Simulation summary

According to r²SCAN, In2GaTe2Se [I4mm, No. 107] has an a-axis lattice constant of 4.277 Å, a lattice parameter c of 17.77 Å, a ρ of 6.471 g/cm3, a mean nearest-neighbour (NN) spacing of 2.886 Å and a separation of the closest pair of atoms of 2.795 Å. At the r²SCAN level, Au5Ga2Ge2 [C2/m, No. 12] shows an a-axis lattice constant of 12.93 Å, a cell length b of 3.799 Å, a lattice parameter c of 8.642 Å, a ρ of 11.92 g/cm3, a mean nearest-neighbour (NN) spacing of 2.563 Å and a β angle of the conventional unit cell of 123.5 deg. At the r²SCAN level, CdHg2Te3 [P3m1, No. 156] shows an a-axis lattice constant of 4.647 Å and a lattice parameter c of 22.75 Å. At the HSE06 level, a Fe_Zr center in La2Zr2O7 pyrochlore (1-in-8 replacement) shows an a-axis lattice constant of 10.73 Å, an average distance from the impurity site to the 6 nearest atoms of 1.976 Å and a change in cell volume per atom of -1.523 %. At the r²SCAN level, a B_Ge center in Ni2GeO4 [Fd-3m, No. 227] (1-in-4 replacement) shows an a-axis lattice constant of 8.083 Å, an average distance from the impurity site to the 4 nearest atoms of 1.537 Å and a change in cell volume per atom of -5.003 %. At the r²SCAN level, BaSr2Ca3 [P4/mmm] shows an a-axis lattice constant of 4.756 Å, a lattice parameter c of 13.56 Å, a ρ of 2.343 g/cm3, a mean nearest-neighbour (NN) spacing of 4.029 Å and a separation of the closest pair of atoms of 4.005 Å. At the HSE06 level, a vanadium-on-Ca substitution in CaAl2O4 [P21/m, No. 11] (1-in-4 replacement) shows an a-axis lattice constant of 5.543 Å, a cell length b of 3.747 Å, a lattice parameter c of 7.064 Å, an average distance from the impurity site to the 7 nearest atoms of 2.357 Å and a change in cell volume per atom of -1.007 %. At the r2SCAN+D3(BJ) level, a Pb_Ga center (site 2 of 3) in In3Ga3SeTe5 [Cm, No. 8] (1-in-9 replacement) shows an a-axis lattice constant of 18.15 Å, a cell length b of 4.169 Å, a lattice parameter c of 10.70 Å, an average distance from the impurity site to the 4 nearest atoms of 2.931 Å and a change in cell volume per atom of 1.381 %. According to HSE06, RbSnCl2I [P-1, No. 2] has an a-axis lattice constant of 6.363 Å, a cell length b of 7.245 Å and a lattice parameter c of 8.711 Å. At the r²SCAN level, ordered Sn0.0625Ge0.125Si0.8125 [Cm, No. 8] shows an a-axis lattice constant of 12.89 Å, a cell length b of 7.798 Å and a lattice parameter c of 9.332 Å. At the r²SCAN level, a Sr_Bi center (6-fold site) in triclinic BiNbO4 (Sr doping level: 25%) shows an a-axis lattice constant of 5.576 Å, a cell length b of 7.758 Å, a lattice parameter c of 7.787 Å, an average distance from the impurity site to the 6 nearest atoms of 2.573 Å and a change in cell volume per atom of -0.476 %. According to r2SCAN+D3(BJ), a Sb_Ti center (site 2 of 4) in HfTi4S4Se6 [P3m1, No. 156] (Sb doping level: 6.25%) has an a-axis lattice constant of 3.558 Å, a lattice parameter c of 29.69 Å, an average distance from the impurity site to the 6 nearest atoms of 2.660 Å and a change in cell volume per atom of 1.524 %. According to r²SCAN, an Au_Ag center in φ-AgIn2 (1-in-8 replacement) (remark: doubtful: the k-mesh, or the interpolation on it, may be too coarse) has an a-axis lattice constant of 6.909 Å and a lattice parameter c of 5.625 Å. At the r²SCAN level, Ba2AgCu [P21/m] shows an a-axis lattice constant of 6.741 Å, a cell length b of 4.713 Å, a lattice parameter c of 9.308 Å, a ρ of 5.339 g/cm3, a mean nearest-neighbour (NN) spacing of 3.054 Å and a β angle of the conventional unit cell of 110.2 deg. At the r²SCAN level, ZnCo2O4 [Fd-3m, No. 227] shows an a-axis lattice constant of 8.073 Å. In experiments on it, a = 8.11 Å (spinel structure). According to r²SCAN, Cu2HgSnSe4 [Amm2, No. 38] has an a-axis lattice constant of 4.211 Å, a cell length b of 8.229 Å, a lattice parameter c of 11.50 Å, a ρ of 6.354 g/cm3, a mean nearest-neighbour (NN) spacing of 2.453 Å and a mean nearest-neighbour (NN) distance of tin for a coordination number of 4 of 2.650 Å. Experimentally, Cu2HgSnSe4 (tetragonal, I-42m) has a density of 6.47 g/cm³.